Computed values

1. (10-11)-oriented Ba2LaFe3O9 surface (space group P-3m1, No. 164), top layer a half-occupied layer of FeO2, then Ba, from the bulk band edges: HSE06 hybrid DFT electron affinity (EA) 4.44 eV